Formula; Symmetry; Theory; ⟨ω_p⟩ [eV]
Co2TiSi; Fm-3m; r2SCAN, from the Fermi surface; 2.99